Simulation summary

According to LAK on r²SCAN geometries, a Ga atom (bonded to 4 O at 1.83 to 1.89 Å) in amorphous InGaZnO4 (defect-free, quenched sample 3) (remark: such values missed their lab check; a learned potential made the glass) has a ⁷¹Ga C_Q of 18.6 MHz.